Within r²SCAN, cubic Tb4Rh7Sb6 (Im-3m, #229) is found to have a bulk modulus B0 of 132 GPa.
orthorhombic YFeC2 (Amm2, #38) was studied in r²SCAN, where its bulk modulus B0 equals 153 GPa.